Calculated properties

## (110) surface of niobium carrying 0.8 Cl per nm² on the terrace, etch step *NbCl + *Cl → NbCl2(g) (the Nb is an adatom, and takes Cl from the terrace), 1.23 nm² cell
r2SCAN+rVV10 results
Nb-Cl separation at the saddle point (bond formed in the reaction): 3.47 Å
r‡(Nb-Cl), shorter of two cleaved bonds: 2.53 Å
Nb-Cl distance at the transition state, a bond that the reaction breaks, longer of two: 3.52 Å
lower limit of the imaginary vibrational frequency at the transition state: 94 cm-1